Calculated properties

We ran DD-r²SCAN on a Mg-on-Ga substitution complexed with the Ga vacancy in wurtzite GaN (overall spin moment 2 μB when the defect charge is 0, 3 μB when it is -1, metastable arrangement when it is 0) (remark: may be a broken-symmetry spin state; the spin is unsure; such values missed their lab check) and found that its relaxation energy (charge 0, from the geometry of charge -1) is 0.59 eV, its Huang Rhys factor (charge 0, from the geometry of charge -1) is 15, its effective phonon energy (charge 0, along the 0/-1 configuration coordinate) is 34 meV, its relaxation energy (charge -1, from the geometry of charge 0) is 0.46 eV, its Huang Rhys factor (charge -1, from the geometry of charge 0) is 11 and its effective phonon energy (charge -1, along the 0/-1 configuration coordinate) is 32 meV.

When a Cr-on-Si substitution in sinoite (Si₂N₂O) (total magnetic moment 3 μB for q = -3 and 4 μB for q = -4) is calculated with DD-r²SCAN (remark: one charge is never the lowest (negative U); the same atoms are lower as another defect; the spin is unsure; an unsure charge correction; such values missed their lab check), the relaxation energy (charge -3, from the geometry of charge -4) is 0.87 eV, the Huang Rhys factor (charge -3, from the geometry of charge -4) is 15, the effective phonon energy (charge -3, along the -3/-4 configuration coordinate) is 47 meV, the relaxation energy (charge -4, from the geometry of charge -3) is 0.84 eV, the Huang Rhys factor (charge -4, from the geometry of charge -3) is 15 and the effective phonon energy (charge -4, along the -3/-4 configuration coordinate) is 45 meV.

We ran HSE06 on Sr on Al's site in wurtzite AlN (space group P63mc) (net spin 2 μB at charge +1 and 1 μB at charge 0) (remark: such values missed their lab check) and found that its relaxation energy (charge +1, from the geometry of charge 0) is 0.68 eV, its Huang Rhys factor (charge +1, from the geometry of charge 0) is 15, its effective phonon energy (charge +1, along the +1/0 configuration coordinate) is 35 meV, its relaxation energy (charge 0, from the geometry of charge +1) is 0.70 eV, its Huang Rhys factor (charge 0, from the geometry of charge +1) is 15 and its effective phonon energy (charge 0, along the +1/0 configuration coordinate) is 37 meV.

When Zn on Y's site in cubic Y2O3 (space group Ia-3) (on the Y site with 6 O neighbours at a mean 2.28 Å, net spin 3 μB at charge +2 and 2 μB at charge +1, in a metastable form at charge +2) is calculated with DD-r²SCAN (remark: the same atoms are lower as another defect; such values missed their lab check), the relaxation energy (charge +2, from the geometry of charge +1) is 0.94 eV, the Huang Rhys factor (charge +2, from the geometry of charge +1) is 25, the effective phonon energy (charge +2, along the +2/+1 configuration coordinate) is 30 meV, the relaxation energy (charge +1, from the geometry of charge +2) is 1.43 eV, the Huang Rhys factor (charge +1, from the geometry of charge +2) is 36 and the effective phonon energy (charge +1, along the +2/+1 configuration coordinate) is 36 meV.